Computed values

r2SCAN+rVV10 run on diamond(111), with one H on each top C atom, after replacing 1.1 H per nm² by Cl, 0.88 nm² cell (remark: from a provisional projection) finished: initial-state average ICOHP of the back bonds to C left unbroken, for surface C that gains 1 added Cl neighbors = -10.78 eV, mean ICOHP of the intact C–C back bonds after modification, for surface C bonded to 1 added Cl = -10.95 eV